Simulation summary

When the (01-1) surface of LiFeSi3O8 [P-1] is calculated with r2SCAN+U, the surface formation energy is 0.89 J m⁻².
When Ba7Sr8VO4(O2)14 [P1] is calculated with r2SCAN0 (remark: the magnetic order is undecided), the largest site-resolved magnetic moment is 0.85 μ_B and the μ0M is 0.02 T.
When MgPd2Au [Fm-3m] is calculated with r²SCAN, the net spin moment is 0.00 μB/atom.
We ran r2SCAN+rVV10 on the (112) surface of Cs3ZnBr5 [I4/mcm] and found that its surface formation energy is 0.25 J m⁻².
We ran r2SCAN, against HSE06's band edges on interstitial Cl (Cl(i)) in Bi7Ta3O18 [P1, no. 1] and found that its donor ionisation energy (EC − ED) is 2.68 eV, its acceptor ionization energy is 0.98 eV and its deepest defect transition level, from the nearer of the VBM and CBM is 0.98 eV.
We ran r²SCAN on Sr4Zr3O10 [Fmm2] and found that its volumetric mass density is 5.18 g/cm^3, its energy above the lowest-energy combination of other phases is 40 meV atom⁻¹ and its cohesive energy of the solid is 6.56 eV atom⁻¹.
When LiAg7(P2O7)4 [C2, no. 5] is calculated with r²SCAN, the calculated Eg is 0.24 eV.
When CdCo7B16O32 [C2, no. 5] is calculated with r2SCAN+U, the volumetric mass density is 4.46 g/cm^3 and the energy above the lowest-energy combination of other phases is 56 meV atom⁻¹.
We ran r²SCAN on Ti4TaIr [C2/m, no. 12] and found that its average volume per atom is 16.3 A^3/atom.
When a neutral Hf vacancy (V(Hf)) in CaHfPt [P4/nmm, no. 129] is calculated with r²SCAN, the M_tot(with vacancy) − M_tot(pristine) is 0.00 μ_B.
We ran r2SCAN+rVV10 on antiperovskite Li3OBr [Pm-3m] and found that its net spin moment is 0.00 μB/atom.
When Ti2VC3 [Pnma, no. 62] is calculated with r²SCAN, the bulk modulus is 282 GPa.